{"formula": "Li1 Ni1 O4 Sn1", "sg": "Imma", "xc": "r²SCAN+U", "m*h,∥c [m_e]": 1.4, "hole mass along the b-axis [m_e]": 2.9, "hole effective mass along [100] [m_e]": 3.0}
{"formula": "Cs1 La1 Mo2 O8", "sg": "P-3m1", "xc": "r2SCAN", "m* of holes parallel to the (001) plane [m_e]": 5.2, "m*h,∥c [m_e]": 7.1}